Task: estimate the r²SCAN+rVV10 result for monolayer boron phosphide on a polar monolayer of CuInP2Se6 (2×2 on 1×1 cells, the polar layer strained to fit, the polar layer's dipole away from boron phosphide, which lies on its side without the Cu) (remark: not checked against measurements).
Answer: valence band maximum relative to the vacuum above (at K in the supercell's folded zone) -5.327 eV, share of the valence band maximum on layer 1 from the bottom 5 %, share of the valence band maximum on layer 2 from the bottom 95 %, conduction band minimum relative to the vacuum above (at Γ in the supercell's folded zone) -4.482 eV, share of the conduction band minimum on layer 1 from the bottom 98 % and share of the conduction band minimum on layer 2 from the bottom 2 %

Q: What does ωB97X-D3(BJ) give for the product complex of the gas-phase ligand exchange Sn(CH3)4 + AlCl3 → Sn(CH3)3Cl + Al(CH3)Cl2 (singlet)?
A: The Al-C distance (bond that the reaction forms) is 1.94 Å and the Al-C Mayer bond order (bond that the reaction forms) is 1.11.

Task: estimate the r²SCAN+rVV10 result for a single Zr adatom on clean tetragonal W₂N(001) (β-Mo₂N structure) (remark: this method missed its lab check on metal adatoms; the slab's magnetism may be an artefact; the surface is metastable, as it has a lower form).
Answer: adsorption energy from the free atom (negative if bound) -6.043 eV

Q: What does RPBE//r²SCAN+rVV10 give for the reaction SiCl4 → SiCl3* + Cl* (dissociative adsorption) on bare α-Al2O3(0001) (1.37 nm² cell) (remark: r2SCAN+rVV10 missed its lab check on barriers)?
A: The activation barrier (from the adsorbed state) is 1.01 eV, the transition-state energy (relative to the separated reactants) is 1.16 eV, the reverse barrier is 2.21 eV and the overall barrier (largest rise from any state to a later one) is 1.16 eV.

Task: estimate the ωB97X-D3(BJ) result for the transition structure for gas-phase silyl-group transfer between Ta(CH₃O)₅ and Si₂H₆ to form Ta(CH₃O)₄(SiH₃) and SiH₃OCH₃ (singlet reaction channel).
Answer: Si-O distance (forming bond) 1.83 Å and Si-O Mayer bond order (forming bond) 0.60

Q: What does DFT (r2SCAN) give for an As–Cl defect pair (As_Si–Cl_C) in 4H-CSi (4H polytype, charge +2, on the Si site with 4 C at 1.89 to 1.90 Å and the C site with 4 Si at 1.89 Å, atom: Cl with 3 Si at 2.23 to 2.28 Å and 1 As at 2.76 Å, part of the defect)?
A: The Bader charge of Cl (ground state) is -0.89 e.

Task: estimate the r²SCAN+rVV10 result for the ligand transfer F* + AlCl(CH3)2 → Cl* + AlF(CH3)2, which hands Cl to a top Sc atom (originally bonded to 5 F) on ScF3(100) at its fivefold site (1.62 nm² cell) (remark: not checked against measurements).
Answer: energy of the most strongly bound state found (relative to the separated reactants) -2.79 eV and reaction energy (from the most strongly bound state found to the separated products) 2.61 eV

Q: What does DFT (r2SCAN) give for 90° Shockley partial dislocation with an Mg interstitial in Si [Fd-3m] (Burgers vector 1/6⟨112⟩, line along ⟨110⟩, glide plane (111), core structure: glide set, with the single-period reconstruction, one defect per 15.4 Å of line)?
A: The distance from Mg to its nearest atom (in the bulk, charge +2) is 2.50 Å and the Löwdin charge of Mg (in the bulk, charge +2) is 1.61 e.